According to r2SCAN+rVV10, P42/nmc tetragonal HfO2, Sc on 6.25% of cation sites, compensating O vacancies on 1.56% of O sites (Hf30Sc2O63 SQS supercell, one configuration, matched to the polar phase's (111) plane at +1% biaxial strain, own lowest-energy orientation) (remark: the tetragonal cell is distorted, and is tetragonal only on average) has a volume per cation site of 33.14 Å³ and a mean in-plane stress (positive if tensile) of -0.1 GPa.
At the r2SCAN+rVV10 level, polar orthorhombic (Pca21) HfO2 with Gd on 12.5% of the cation sites, Ge on 6.25% of the cation sites and compensating vacancies on 3.12% of the O sites (stress-free, one quasi-random Hf26Gd4Ge2O62 cell) shows a volume per cation site of 33.94 Å³ and a mean polar displacement of the anions from their fluorite sites of 0.235 Å.
At the r2SCAN+rVV10 level, Mg and Ta co-doped wurtzite AlN (16.7% and 8.33% of cation sites, respectively) ((0001) film, equibiaxial strain 0%, one SQS realization, cell contents Al36Mg8Ta4N48) shows a volume per cation site of 21.99 Å³, a c/a ratio of 1.580, a mean internal parameter u of 0.3846 and a mean in-plane stress (positive if tensile) of 0.0 GPa.
At the r2SCAN+rVV10 level, polar orthorhombic (Pca21) ZrO2 with La on 6.25% of the cation sites and compensating vacancies on 1.56% of the O sites, with the dopants filling adjacent cation planes in turn, normal to the polar phase's c axis (stress-free, Zr30La2O63 cell) shows a volume per cation site of 34.53 Å³ and a mean polar displacement of the anions from their fluorite sites of 0.306 Å.
According to r2SCAN+rVV10, antipolar orthorhombic (Pbca) HfO2 with Al on 6.25% of the cation sites and compensating vacancies on 1.56% of the O sites, with the dopants filling adjacent cation planes in turn, normal to the polar phase's c axis (Hf30Al2O63 supercell, zero stress) has a volume per cation site of 32.51 Å³.
According to r2SCAN+rVV10, polar orthorhombic (Pca21) HfO2 with Ca on 3.12% of the cation sites and compensating vacancies on 1.56% of the O sites ((001) film at +1% biaxial strain, one quasi-random Hf31CaO63 cell, uniform polarization reversal through the tetragonal structure) (remark: the tetragonal structure is no minimum here, so the path may pass by others) has a volume per cation site (at the transition state) of 33.78 Å³ and a theoretical band gap (at the transition state) of 4.5 eV.
At the r2SCAN+rVV10 level, wurtzite AlN with Zn on 16.7% of the cation sites and Hf on 16.7% of the cation sites ((0001) film at 0% biaxial strain, one quasi-random Al32Zn8Hf8N48 cell) shows a volume per cation site of 22.60 Å³, a c/a ratio of 1.573, a mean internal parameter u of 0.3868 and a mean in-plane stress (positive if tensile) of 0.0 GPa.
At the r2SCAN+rVV10 level, wurtzite AlN with B on 4.17% of the cation sites ((0001) film at +2% biaxial strain, one quasi-random Al46B2N48 cell) shows a volume per cation site of 20.89 Å³, a c/a ratio of 1.553, a mean internal parameter u of 0.3868 and a mean in-plane stress (positive if tensile) of 9.0 GPa.
At the r2SCAN+rVV10 level, aluminum-doped ZrO2, monoclinic P21/c polymorph, 6.25% cation-site substitution, 1.56% of O sites vacant as compensation (Zr30Al2O63 SQS supercell, one configuration, matched to the polar phase's (001) plane at +3% biaxial strain, own lowest-energy orientation) shows a volume per cation site of 35.39 Å³ and a mean in-plane stress (positive if tensile) of 4.0 GPa.
At the r2SCAN+rVV10 level, polar orthorhombic (Pca21) ZrO2 with Bi on 12.5% of the cation sites and compensating vacancies on 3.12% of the O sites (zero external stress, random alloy modelled by one Zr28Bi4O62 SQS) shows a volume per cation site of 35.10 Å³ and a mean polar displacement of the anions from their fluorite sites of 0.248 Å.
At the r2SCAN+rVV10 level, polar orthorhombic (Pca21) Hf0.5Zr0.5O2 with Y on 12.5% of the cation sites and compensating vacancies on 3.12% of the O sites (stress-free, one quasi-random Hf14Zr14Y4O62 cell, uniform polarization reversal with oxygen crossing the cation planes, through Pbcm) shows a volume per cation site (at the transition state) of 33.71 Å³ and a theoretical band gap (at the transition state) of 3.7 eV.
According to r2SCAN+rVV10, polar orthorhombic (Pca21) ZrO2 ((111) film, -2% biaxial strain, homogeneous switching via the tetragonal phase) has a volume per cation site (at the transition state) of 33.55 Å³ and a theoretical band gap (at the transition state) of 4.6 eV.